Simulation summary

When a surface Pd atom (bonded to 9 Pd, and to C of the adsorbate; level with the adsorbate-free surface's top heavy atom; Pd-Pd 2.67 to 2.89 Å, Pd-adsorbate C 2.07 Å) beside intact adsorbed Ru(EtCp)2 on adsorbate-free Pd (111) facet (surface coverage 0.95 nm⁻²) is calculated with r²SCAN ΔSCF on r²SCAN+rVV10 geometries (remark: its lab check passed, but had no case like this; partly dissociated, with a bond stretched by over 18%), the Pd 3d5/2 binding energy (referenced to the Fermi level, calibrated to one measured line) is 335.80 eV, the XPS chemical shift of Pd 3d5/2 from the substrate component is 0.72 eV, the Pd 3d5/2 core-level shift excluding final-state screening, relative to the same line of the substrate is 0.27 eV and the Pd 3d5/2 XPS shift due to final-state effects, measured from the substrate's own peak is 0.45 eV.